Calculated properties

Crystal; Space group; Case; Method; Remark; Result
lone Ru adatom on biaxially stretched single-layer WSe₂ (3% tensile strain); -; -; HSE06//r²SCAN+rVV10; the same calculation in r2SCAN+rVV10 missed its lab check on barriers; adatom migration barrier for hopping in the most favourable direction 1.040 eV
H elimination from the amidinate complex Ir(Me-amd)(CO)₂* to Ir(CH₃NC(CH₃)NCH₂)(CO)₂* + H* on the NH-covered (5.6 per nm²) (111) face of iridium; -; 1.61 nm² cell, Me-amd: N,N'-dimethylacetamidinate; harmonic transition-state theory on RPBE//rev-vdW-DF2; "the layer has a lower arrangement that the search missed; the layer rearranges into a higher form than its reference, and a lower one may exist; the search may have missed a lower arrangement of the layer; may be too fast, as any rise to the separated fragments isn't counted; the reactant is unbound in this method, so this means little"; "log10 of the forward rate constant in s⁻¹ at 200 °C 2.9; log10 of the forward rate constant in s⁻¹ at 300 °C 4.6; log10 of the forward rate constant in s⁻¹ at 400 °C 5.8"
amorphous oxide of In and Ga in the atomic ratio 1:2; -; "Ga atom (bonded to 5 O; 3.76 Å from the defect) at interstitial H (charge -1; as a hydroxyl; nearest metals Ga at 2.4 Å, Ga at 2.5 Å, Ga at 2.5 Å, In at 2.9 Å and Ga at 3.2 Å)"; HSE06 on r²SCAN geometries; "such values missed their lab check; a learned potential made the glass; metals trap two of the electrons, and in HSE06 such forms are almost never as stable as charge +1"; nuclear quadrupole coupling constant C_Q of ⁷¹Ga -12.1 MHz
Zn₄SeS₃; P4̄3m, No. 215; oxygen replacing selenium, ordered alloy; r2SCAN meta-GGA; -; QTAIM charge of the O atom with the defect in the 0 charge state -1.26 e